According to DFT-HSE06, substitutional indium on the tungsten site (InW) in tungstenite (WS2) (P63/mmc, #194) (remark: not checked against measurements) has a (−/0) level relative to the valence band maximum of 0.39 eV, a (−/0) level's depth below the conduction band minimum of 1.20 eV, a (2−/−) level relative to the valence band maximum of 1.13 eV and a (2−/−) level's depth below the conduction band minimum of 0.46 eV.
According to HSE06 ΔSCF on r²SCAN geometries, an In atom (with a share of the trapped electrons; neighbours O at 2.08, 2.20, 2.21 and 2.28 Å; nearest metal Zn at 2.98 Å; 2.12 Å from the defect) at an O vacancy (charge 0; the missing O was bonded to 4 In; nearest metals In at 2.0 Å, In at 2.1 Å, In at 2.3 Å, In at 2.4 Å and In at 3.5 Å) in a-InZnO (In:Zn = 5:1) (remark: not checked against measurements; a learned potential made the glass; it may ionize in a larger cell) has an In 3d XPS binding energy shift vs. the mean over In atoms in the defect-free film of -0.72 eV.
According to transition-state theory on r²SCAN+rVV10, one Ar atom in a-SiN:H with 20 at.% H (Si44N62H26 model) (at one cell's bottleneck, in a ring of 6 Si and 6 N atoms, centred 1.03 Å from the nearest atom of the undisturbed glass, closest contact Ar to H 2.16 Å) (remark: not checked against measurements; the glass is a bond-switching model; uncertain by an order of magnitude or more; a real film may be far more permeable) has a log10(P in mol/m/s/Pa) for the given cell, dilute-gas regime, 25 °C of -83.2, a log10(P in mol/m/s/Pa) for the given cell, dilute-gas regime, 200 °C of -57.7 and a log10(P in mol/m/s/Pa) for the given cell, dilute-gas regime, 400 °C of -44.7.
At the harmonic transition-state theory on r²SCAN+rVV10//rev-vdW-DF2 level, the reaction SiBr2Cl2* → SiBr2Cl* + Cl* on Si/Ti-terminated C54-TiSi2(131) (axes a < b < c) (remark: the same calculation in rev-vdW-DF2 missed its lab check on barriers; it probably has a faster way to split) shows a decadic logarithm of the forward rate coefficient in s⁻¹ at 200 °C of 11.5, a decadic logarithm of the forward rate coefficient in s⁻¹ at 300 °C of 11.7, a decadic logarithm of the forward rate coefficient in s⁻¹ at 400 °C of 11.9, a log10 of the reverse rate coefficient in s⁻¹ per surface site at 300 °C, for unit coverages of the reacting species of -12.6 and a log10 of the probability of reaction per surface impingement from the gas at 300 °C of 0.0.
At the B3LYP-D4/C-PCM with no outer waters level, aqueous H3PO4 (singlet, protonated at phosphoryl O ×3; ligand, in any protonation state: phosphate) shows a bond length r(O-H) at the H bearing the most positive charge of 0.974 angstrom and a zero-point vibrational energy of 125.3 kJ/mol.
At the r²SCAN+rVV10 level, the removal of one surface atom as Cu(g) on bare Cu(111) following hydrogen adsorption, 4.6 × 10¹⁴ cm⁻² H added (0.66 nm² cell) (remark: not checked against measurements; an upper bound) shows an E_rem, lowest value among the sites found, any ligands sourced from the surface of 4.96 eV.
According to DFT-r2SCAN, amorphous tin zinc oxide with Sn:Zn = 1:1 (remark: a learned potential made the glass; not checked against measurements) has an average bonded Sn-O interatomic distance of 2.081 angstrom, an average bonded Zn-O interatomic distance of 2.031 angstrom, a mean Sn coordination number of 5.79, a mean Zn coordination number of 4.35 and a mean O coordination number of 3.38.
At the a collision-limit estimate on ωB97M-V//PBE0-D3(BJ) with Lindemann falloff level, the gas-phase reaction RuF4 → RuF3 + F (remark: not checked against measurements) shows a decadic logarithm of the maximum rate coefficient in s⁻¹ at 300 °C in 100 Pa of N2 of -13.8.
According to DFT-r2SCAN, an O atom (bonded to 3 Ga; 3.01 Å from the defect) (the lower in shift of 2 such) at an O vacancy holding two H (charge 0; as two H on metals; the missing O was bonded to 3 Ga; nearest metals Ga at 1.8 Å, Ga at 1.8 Å, Ga at 2.5 Å, Ga at 3.1 Å and Ga at 3.5 Å) in am-Ga2O3 (remark: not checked against measurements; a learned potential made the glass; with the core hole its sign may differ) has an O 1s BE shift (initial state only) vs. mean O BE of the defect-free film of 0.42 eV and an O 1s binding energy shift without final-state effects, relative to the same atom in the absence of the defect of 0.29 eV.
According to LAK on r²SCAN geometries, a Ga atom (bonded to 4 O; 3.63 Å from the defect) at interstitial H (charge -1; as H on metal; nearest metals Ga at 1.6 Å, Zn at 3.1 Å, Zn at 3.2 Å, Ga at 3.2 Å and Zn at 3.3 Å) in InGaZnO4 (amorphous, low density, 5.24 g/cm³) (remark: such values missed their lab check; a learned potential made the glass; usually not the lowest form at this charge) has a ⁷¹Ga QCC (C_Q) of 18.0 MHz.
According to vdW-DF2, hexafluoroacetylacetone (enol) adsorbed on bare Rh(111) (coverage 1.01 per nm², intact) (remark: the same calculation in r2SCAN+rVV10 missed its lab check) has an adsorbate binding energy Eb (more negative = stronger binding) of -0.83 eV.
According to rev-vdW-DF2//r²SCAN+rVV10, the reaction O-H* + Mo(MeCp)(CO)2(NO) → O-Mo(CO)2(NO)* + MeCpH (Mo(MeCp)(CO)2(NO) = dicarbonyl(methylcyclopentadienyl)(nitrosyl)molybdenum) on hydroxylated m-ZrO2(-111) with 4.5 bridging OH/nm² (1.33 nm² cell) (remark: r2SCAN+rVV10 missed its lab check on barriers) has a reaction barrier from the adsorbed state of 1.04 eV and a saddle-point energy relative to the isolated reactants of 0.22 eV.
According to RPBE on rescaled r²SCAN geometries, cleavage through a sheet of S on Al sites in the (111) plane of Al (Fm-3m, #225) (3.63 S per nm² or 1 per 4 primitive cells of the plane, neutral cell, cut between atomic planes 2.30 Å apart) (remark: the same calculation in r2SCAN missed its lab check) has a change in relaxed ideal work of fracture per S atom (energy at the new surface minus that in the bulk, negative if embrittling) of -1.43 eV and a relative change in relaxed work of separation with respect to the pure crystal of -52.8 %.
According to unimolecular rate theory on ωB97M-V//PBE0-D3(BJ), gaseous Al(MeCp)(CH3)2 (10 Pa in 100 Pa of N2) (remark: this method missed its lab check on main-group rates) has a log10 of the upper-bound overall first-order rate of one-step unimolecular decomposition in s⁻¹ at 100 °C of -14.5, a log10 of the upper-bound overall first-order rate of one-step unimolecular decomposition in s⁻¹ at 200 °C of -8.6, a log10 of the upper-bound overall first-order rate of one-step unimolecular decomposition in s⁻¹ at 300 °C of -4.8, a log10 of the upper-bound overall first-order rate of one-step unimolecular decomposition in s⁻¹ at 400 °C of -2.1 and a temperature giving an upper bound of 0.01 s⁻¹ on the total first-order rate constant for one-step unimolecular decomposition of 405 °C.
At the ωB97M-V//ωB97X-D3(BJ) level, the gas-phase ligand exchange Al(CH3CH(CH3)O)(CH3)2 + Zn(C2H5)2 → Al(C2H5)(CH3)2 + Zn(CH3CH(CH3)O)(C2H5) (remark: not checked against measurements) shows a ΔrH(298 K) of 78.1 kJ/mol, a free enthalpy of reaction ΔrG at 100 °C and 1 bar of 76.9 kJ/mol, a free enthalpy of reaction ΔrG at 200 °C and 1 bar of 76.7 kJ/mol, a free enthalpy of reaction ΔrG at 300 °C and 1 bar of 76.4 kJ/mol and a free enthalpy of reaction ΔrG at 400 °C and 1 bar of 76.1 kJ/mol.
At the rev-vdW-DF2//r²SCAN+rVV10 level, HfCp2Cl2 adsorbed on β-Si3N4(0001) with 6.0 NH2 and 6.0 NH per nm² (coverage 0.67 per nm², intact) (remark: not checked against measurements) shows an adsorbate binding energy Eb (more negative = stronger binding) of -0.67 eV.